First-principles data

DD-RSH-CAM predicts that Al<sub>4</sub>N<sub>3</sub>P (Cm) (+2.25% shear strain between [010] and [100]) has a computed electronic band gap of 1.49 eV.
LDA+SOC gives α-ThSi2-type lanthanum digermanide (+1.5% uniaxial strain along [001], other dimensions held) a computed electronic band gap of 0.00 eV. Experiment gives unstrained LaGe2 (ThSi2 type (tI12), I41/amd) a band gap of 0 eV (a metal, no gap).
HSE06 predicts that Cd2SnGeN4 (I-4) (on the lattice of Zn2SnGeN4) has a computed electronic band gap of 1.88 eV.
HSE06 predicts that Mg<sub>2</sub>CdO<sub>3</sub> (C2/c) (on the lattice of Mg2ZnO3) has a computed electronic band gap of 3.72 eV.
PBEsol predicts that WMo<sub>2</sub> (Fmmm) (on the lattice of NbMo2) has a computed electronic band gap of 0.00 eV.
HSE06 predicts that MgZnCdO<sub>3</sub> (P1) has a computed electronic band gap of 2.49 eV.
HSE06 gives Zr3Si4C7 (R3m) a computed electronic band gap of 1.40 eV.
CAM-B3LYP gives Cu4Hg2SiGeS8 (Pm) (+0.5% uniaxial strain along [100]) a computed electronic band gap of 4.28 eV.
DSH predicts that HfSi<sub>5</sub>C<sub>6</sub> (R3) (+3% biaxial strain in the (0001) plane, other dimensions held) has a computed electronic band gap of 2.39 eV.
HSE06 gives TiNbV<sub>4</sub> (F-43m) a computed electronic band gap of 0.00 eV.
r2SCAN predicts that LT-TiPtGe (at 12 GPa) has a computed electronic band gap of 1.15 eV.
HSE06 gives monoclinic Mg3SSeTe (Cm) a computed electronic band gap of 2.85 eV.